DFT results

Formula	Case	Method	Remark	QCC C_Q for In-115 [MHz]	Electric-field-gradient (EFG) asymmetry η
amorphous In-Zn-O with In:Zn = 2:1	In atom (bonded to 6 O; to 5 O without the defect; 3.62 Å from the defect) at an O vacancy (charge +2; the missing O was bonded to 2 In and 2 Zn; nearest metals Zn at 2.0 Å, In at 2.2 Å, Zn at 2.3 Å, In at 2.4 Å and In at 3.6 Å)	r2SCAN meta-GGA	such values missed their lab check, which had only other elements; a learned potential made the glass; includes a lasting rearrangement of the glass	195	0.68